Calculated properties

1. V<sub>0.25</sub>Ti<sub>0.75</sub>N (space group Fm-3m, cubic), statistically disordered mixed crystal: r²SCAN average magnitude of the local Ti spin moment (atomic spheres) 0.06 Bohr magnetons, average magnitude of the local V spin moment (atomic spheres) 1.33 Bohr magnetons
2. ZrAc<sub>2</sub>Cs<sub>2</sub>Se<sub>6</sub> (space group C2/m, monoclinic): r2SCAN+rVV10 calculated direct band gap 2.24 eV, calculated fundamental gap including spin–orbit effects 2.05 eV
3. MgH2Se2O8 (space group P21/c), (011) surface, ending in O (out of HO) over half a plane of O, Se, H, H (out of HO) and 2 O, from the bulk band edges: HSE06 E<sub>vac</sub> − E<sub>VBM</sub> 9.94 eV
4. In<sub>2</sub>Ca<sub>3</sub>As<sub>4</sub> (space group Pnnm, orthorhombic), antisite calcium on the indium sublattice, growth conditions giving the lowest defect formation energy: r2SCAN+rVV10 with HSE06 band edges formation energy in the 0 charge state with the Fermi level at the valence band maximum 0.98 eV, formation energy in the -1 charge state with the Fermi level at the valence band maximum 0.99 eV
5. Ba2MgAs2 (space group Cmc21), Pr on Ba's site, site 4a at 0 0.04 0: HSE06 (remark: 4f levels left out) (+/0) level relative to the valence band maximum 1.44 eV, donor ionization energy (+/0) 0.02 eV
6. CuAuAl2Te4 (space group I-4), (101) surface, ending in Cu over Te, from the bulk band edges: r2SCAN+rVV10 E<sub>vac</sub> − E<sub>VBM</sub> 4.95 eV
7. Gd2ReO5 (space group P4/n), neutral O vacancy, site 2a at 0.25 0.75 0, O-rich: r²SCAN ΔE<sub>f</sub> 4.87 eV
8. 3C-SiC, complex formed by antisite carbon on the silicon sublattice and aluminum on the silicon site: HSE06 (+/0) level relative to the valence band maximum 0.03 eV, donor ionization energy (+/0) 2.20 eV, acceptor ionization energy (0/−) 0.46 eV, (0/−) level's depth below the conduction band minimum 1.77 eV
9. alpha-ZnP<sub>2</sub>O<sub>6</sub> (space group C2/c, monoclinic), lithium interstitial defect, growth conditions giving the lowest defect formation energy: r2SCAN with HSE06 band edges (remark: further charges may be stable) formation energy in the +1 charge state with the Fermi level at the valence band maximum -3.26 eV
10. GeSiO<sub>4</sub> (space group P3<sub>1</sub>21, trigonal), missing oxygen atom, 6c position, (x, y, z) = (0.11, 0.7, 0.28): r2SCAN with HSE06 band edges (remark: further charges may be stable) (2+/0) level relative to the valence band maximum 2.52 eV, (2+/0) level's depth below the conduction band minimum 3.99 eV
11. BiPt<sub>2</sub>La<sub>4</sub> (1 0 0) surface (space group Cmcm, orthorhombic), BiPt2La4 termination above BiPt2La4: r²SCAN outward relaxation of surface Bi atoms relative to the slab center 0.17 Å, outward relaxation of surface Pt atoms relative to the slab center -0.14 Å
12. CsLiHgS2 (space group Cmme), Cs vacancy: r2SCAN+rVV10 with HSE06 band edges (remark: further charges may be stable) acceptor ionization energy (0/−) 0.75 eV, (0/−) level's depth below the conduction band minimum 2.74 eV
13. Ba<sub>2</sub>BO<sub>3</sub>Br (space group P-3m1, trigonal), missing barium atom, 2d (1/3, 2/3, z) with z = 0.07: HSE06 (remark: further charges may be stable) (−/2−) level relative to the valence band maximum 0.87 eV, (−/2−) level's depth below the conduction band minimum 4.02 eV
14. tetragonal inverse spinel SnMg<sub>2</sub>O<sub>4</sub> (1 1 0) surface, a half-occupied layer of Mg termination above MgO<sub>2</sub>, from the bulk band edges: HSE06 E<sub>vac</sub> − E<sub>VBM</sub> 7.33 eV
15. TaTe<sub>2</sub> (space group C2/m, monoclinic): r2SCAN+rVV10 energy of exfoliation 20.9 meV/Å², E<sub>exf</sub> per atom 84 meV/atom, exfoliation energy E<sub>exf</sub> referenced to a more stable stacking sequence 21.4 meV/Å²
16. Au<sub>5</sub>Rb<sub>7</sub>O<sub>2</sub> (1 0 0) surface (space group Immm, orthorhombic), Au5Rb7O2 termination above Au5Rb7O2: r²SCAN outward relaxation of surface O atoms relative to the slab center 0.00 Å
17. Ge<sub>5</sub>AsTe<sub>4</sub> (1 0 1) surface (space group I4/mmm, tetragonal), a half-occupied layer of Ge termination above Te, Ge and As: r2SCAN+rVV10 work function 4.57 eV
18. SnS<sub>2</sub> (space group R-3m, rhombohedral), phosphorus on the sulfur site, 6c position, (x, y, z) = (0, 0, 0.25): r2SCAN+rVV10 with HSE06 band edges (remark: further charges may be stable) FWHM at room temperature of the luminescence from hole capture by a centre of charge -1 0.34 eV
19. CuLaSb<sub>2</sub> (1 0 1) surface (space group P4/nmm, tetragonal), Sb termination above CuSb: r2SCAN+rVV10 outward relaxation of surface Sb atoms relative to the slab center -0.03 Å
20. Pb<sub>2</sub>Sb<sub>2</sub>Te<sub>5</sub> (space group P-3m1, trigonal): r2SCAN+rVV10 energy of exfoliation 19.8 meV/Å², E<sub>exf</sub> per atom 37 meV/atom, single-layer ionisation potential 5.26 eV
21. rock-salt KH, hydrogen vacancy diffusion, q=+1: RPA+ on HSE06's orbitals migration energy for a single jump over the shortest distance (4.00 Å) 0.46 eV
22. MgVRhIr (space group P4mm), (100) surface, ending in MgV over RhIr: r²SCAN work function 3.21 eV
23. alpha-Al<sub>2</sub>O<sub>3</sub>, complex formed by zinc on the aluminum site and magnesium on the aluminum site: HSE06 (remark: shallow levels aren't counted) highest stable charge state 1 e, lower limit of the stable charge-state range -2 e
24. Al<sub>2</sub>CaBa<sub>2</sub>As<sub>4</sub> (space group C2/m, monoclinic), chromium on the aluminum site, growth conditions giving the lowest defect formation energy: r2SCAN+rVV10 with HSE06 band edges formation energy with the Fermi level at midgap 0.52 eV